HfZrGe₂O₈ (#5), neutral Hf_Ge defect (site 1 of 2), simulation box of 24 atoms
functional: HSE06@PBE
calculated widest gap near the Fermi level: 6.246 eV
calculated gap between filled and empty levels: 6.246 eV

GeSiC2 (P-4m2), In substituting for Ge, 1 in 8
functional: GGA-PBE
calculated widest gap near the Fermi level: 1.366 eV
calculated gap between filled and empty levels: 0.000 eV

ScInN₂ (#12), C_N defect (next to 2 In and 4 Sc), 1 out of 16
functional: HSE
remark: doubtful: the moment doesn't fit the electron count, so bands are partly filled on this k-mesh
calculated widest gap near the Fermi level: 1.739 eV
calculated gap between filled and empty levels: 0.000 eV
net spin moment of the cell: 0.500 μB
largest spin moment on one atom: 0.245 μB

Hf₃ZrO₈ (#121), neutral Zr_Hf defect (site 2 of 2), simulation box of 24 atoms
functional: r²SCAN
calculated widest gap near the Fermi level: 4.903 eV
calculated gap between filled and empty levels: 4.903 eV

InGa₂As₃ (#6)
functional: HSE
calculated widest gap near the Fermi level: 0.812 eV
calculated gap between filled and empty levels: 0.812 eV

potassium tetrachloroplatinate(II) (#123), neutral v_K defect, simulation box of 28 atoms
functional: HSE03
calculated widest gap near the Fermi level: 2.799 eV
calculated gap between filled and empty levels: 0.000 eV
net spin moment of the cell: 1 μB
largest spin moment on one atom: 0.154 μB

Al₄SnO₈ (#12), neutral v_O defect (next to 1 Al), simulation box of 26 atoms
functional: PBE0
calculated widest gap near the Fermi level: 3.981 eV
calculated gap between filled and empty levels: 3.981 eV

Ga₂AlAs₃ (#1)
functional: GGA-PBE
calculated widest gap near the Fermi level: 0.720 eV
calculated gap between filled and empty levels: 0.720 eV

Si₃GeO₈ (#5)
functional: HSE
calculated widest gap near the Fermi level: 6.840 eV
calculated gap between filled and empty levels: 6.840 eV

aluminium phosphide (#44), with -1% equibiaxial strain applied parallel to (110)
functional: vdW-DF2
calculated widest gap near the Fermi level: 1.777 eV
calculated gap between filled and empty levels: 1.777 eV
experiment: unstrained AlP (phase not stated): band gap = 2.5 eV (rounded value)

BST50 (#8), neutral v_Ti defect (site 1 of 2), simulation box of 30 atoms
functional: revPBE
calculated widest gap near the Fermi level: 1.714 eV
calculated gap between filled and empty levels: 0.000 eV
experiment: Ba0.5Sr0.5TiO3 (alloy, Pm-3m): optical gap = 3.96 eV (film)

kalsilite KAlSiO₄ (#159), Ge_Si defect, 1 out of 6
functional: r²SCAN
calculated widest gap near the Fermi level: 5.038 eV
calculated gap between filled and empty levels: 5.038 eV

WO3 (Cmcm)
functional: HSEsol
calculated widest gap near the Fermi level: 2.350 eV
calculated gap between filled and empty levels: 2.350 eV
experiment: WO3 (monoclinic, P21/c): band gap = 2.8 eV

W₂Mo₂Se₃Te₅ (#156), neutral v_Te defect (site 5 of 5), simulation box of 36 atoms
functional: HSE06@PBE
calculated widest gap near the Fermi level: 0.947 eV
calculated gap between filled and empty levels: 0.947 eV

SnGe₂SiO₈ (#3), neutral Si_Ge defect (site 1 of 2), simulation box of 24 atoms
functional: GGA-PBEsol
calculated widest gap near the Fermi level: 2.214 eV
calculated gap between filled and empty levels: 2.214 eV

HfZr₂TiO₈ (#82), neutral v_Zr defect (4-fold site), simulation box of 24 atoms
functional: LDA
calculated widest gap near the Fermi level: 2.996 eV
calculated gap between filled and empty levels: 0.000 eV

TiHfO4 (F-43m)
functional: r2SCANh
calculated widest gap near the Fermi level: 5.532 eV
calculated gap between filled and empty levels: 5.532 eV
experiment: TiHfO4 (orthorhombic, Pbcn): optical gap = 3.42 eV (film, annealed, indirect allowed transition, XPS Hf:Ti 0.38:0.62, optical absorption)

SnGeO₂ (#129)
functional: r²SCAN
calculated widest gap near the Fermi level: 1.076 eV
calculated gap between filled and empty levels: 1.076 eV

Cd5S2SeTe2 (Cm), neutral Se-on-Te antisite (site 1 of 2), 30-atom cell
functional: r2SCAN+D4
calculated widest gap near the Fermi level: 0.421 eV
calculated gap between filled and empty levels: 0.421 eV

MgCdZnTe₃ (#156), In_Zn defect, 1 out of 4
functional: GGA-PBEsol
remark: doubtful: the moment doesn't fit the electron count, so bands are partly filled on this k-mesh
calculated widest gap near the Fermi level: 0.493 eV
calculated gap between filled and empty levels: 0.000 eV

SiGe (#166), Sb_Ge defect, 1 out of 14
functional: GGA-PBEsol
calculated widest gap near the Fermi level: 0.426 eV
calculated gap between filled and empty levels: 0.000 eV
experiment: Si0.5Ge0.5 (alloy, amorphous): optical gap = 1.45 eV (film, hydrogenated a-Si,Ge:H, about 50 at.% Ge, glow discharge, Tauc plot)

MgZn₇O₈ (#38)
functional: revPBE
calculated widest gap near the Fermi level: 1.278 eV
calculated gap between filled and empty levels: 1.278 eV

K3BaSe2Cl (P4/mmm), I substituting for Cl, 1 in 4
functional: HSE06@PBE
calculated widest gap near the Fermi level: 1.825 eV
calculated gap between filled and empty levels: 1.825 eV

Bi₂InSbTe₆, 2D form
functional: r²SCAN
calculated widest gap near the Fermi level: 0.503 eV
calculated gap between filled and empty levels: 0.503 eV